DFT results

With RPBE on rescaled r2SCAN geometries, we obtain for a free-standing (111) slab, 0.69 nm thick, of aluminium (space group No. 225) (slab of 3 atomic layers, ordered O adlayer (7.3 atoms/nm²) on the top surface) (remark: not checked against measurements) a surface binding energy per adsorbed O atom with respect to ½ O2 (negative if favourable, not ZPE-corrected) of -4.27 eV.

Calculations on a free-standing (100) slab, 0.61 nm thick, of scandium trialuminide (space group No. 221) (3 atomic layers, Al-terminated on both sides, ordered O adlayer of 6 atoms/nm² on the top surface) with RPBE on rescaled r2SCAN geometries (remark: not checked against measurements) yield a surface binding energy per adsorbed O atom with respect to ½ O2 (negative if favourable, not ZPE-corrected) of -3.57 eV.

Calculations on a free-standing 3.11 nm thick (111) film of Ir (space group Fm-3m) (14 atomic layers, with 7.8 O atoms/nm² adsorbed in an ordered layer on the top face) with PBEsol on rescaled r2SCAN geometries (remark: not checked against measurements) yield a surface binding energy per adsorbed O atom with respect to ½ O2 (negative if favourable, not ZPE-corrected) of -1.81 eV.

Calculations on a free-standing (110) slab, 1.21 nm thick, of metallic rhodium (space group No. 225) (slab of 9 atomic layers, ordered O adlayer (9.8 atoms/nm²) on the top surface) with RPBE on rescaled r2SCAN geometries (remark: not checked against measurements) yield a surface binding energy per adsorbed O atom with respect to ½ O2 (negative if favourable, not ZPE-corrected) of -1.38 eV.